First-principles data

- Cu₃PSe₂S₂ (Pmn2₁), Si_P: a hydrogen-like model (on r2SCAN's band mass) (remark: a hydrogen-like estimate) acceptor energy level EA measured from the top of the valence band 0.06 eV, deepest defect level measured from the nearest band edge 0.06 eV
- olivine Mg₂GeO₄, In_Ge: r2SCAN, against HSE06's band edges acceptor energy level EA measured from the top of the valence band 2.10 eV, deepest defect level measured from the nearest band edge 2.10 eV
- Zn₂TeSe (R3m), Cu_Zn: r2SCAN+rVV10, against HSE06's band edges acceptor energy level EA measured from the top of the valence band 0.37 eV, deepest defect level measured from the nearest band edge 0.37 eV
- AlIn₃P₄ (P4̄3m), Hg_In: r2SCAN, against HSE06's band edges acceptor energy level EA measured from the top of the valence band 0.23 eV, deepest defect level measured from the nearest band edge 0.23 eV
- ZB InP, Ni_In: r2SCAN+rVV10, against HSE06's band edges acceptor energy level EA measured from the top of the valence band 0.55 eV, deepest defect level measured from the nearest band edge 0.55 eV
- Ge₂As₂Se₅ (P3̄m1), Ag_Ge: a hydrogen-like model (on r2SCAN+rVV10's band mass) (remark: a hydrogen-like estimate) acceptor energy level EA measured from the top of the valence band 0.00 eV, deepest defect level measured from the nearest band edge 0.00 eV
- Ca4Bi2O (I4/mmm), interstitial F: a hydrogen-like model (on r2SCAN+rVV10's band mass) (remark: a hydrogen-like estimate) acceptor energy level EA measured from the top of the valence band 0.01 eV, deepest defect level measured from the nearest band edge 0.01 eV
- CdCuAgSiTe₄ (I4̄), Na_Cd: a hydrogen-like model (on r2SCAN+rVV10's band mass) (remark: a hydrogen-like estimate) acceptor energy level EA measured from the top of the valence band 0.04 eV, deepest defect level measured from the nearest band edge 0.04 eV
- Sn₂Zn₂Sb₃As (C2), Ga_Sn: a hydrogen-like model (on r2SCAN+rVV10's band mass) (remark: a hydrogen-like estimate) acceptor energy level EA measured from the top of the valence band 0.02 eV, deepest defect level measured from the nearest band edge 0.02 eV
- Sr₃BaO₄ (Pm3̄m), K_Sr: r2SCAN, against HSE06's band edges acceptor energy level EA measured from the top of the valence band 0.52 eV, deepest defect level measured from the nearest band edge 0.52 eV
- Bi₂Ge₃O₉ (P6₃/m), Zn_Bi: r2SCAN, against HSE06's band edges acceptor energy level EA measured from the top of the valence band 0.93 eV, deepest defect level measured from the nearest band edge 0.93 eV
- In₄CdSb₄Se (R3m), Fᵢ: a hydrogen-like model (on r2SCAN+rVV10's band mass) (remark: a hydrogen-like estimate) acceptor energy level EA measured from the top of the valence band 0.03 eV, deepest defect level measured from the nearest band edge 0.03 eV